Computed values

Task: estimate the r2SCAN on PBEsol geometries result for randomly distributed Al vacancies in tetragonal zirconium trialuminide (Al3Zr) (I4/mmm, no. 139) (Strukturbericht D023, 2.9 defects/100 lattice sites = 4% of Al sites).
Answer: approximate Zr share of the projected DOS at the Fermi level 77 % and approximate Al share of the projected DOS at the Fermi level 23 %

Q: What does r2SCAN on PBEsol geometries give for randomly distributed Mo vacancies in tetragonal molybdenum disilicide (MoSi2) (I4/mmm, no. 139) (defect-to-lattice-site ratio 3.2:100, corresponding to 10% of the molybdenum positions)?
A: The approximate Mo share of the projected DOS at the Fermi level is 74 % and the approximate Si share of the projected DOS at the Fermi level is 26 %.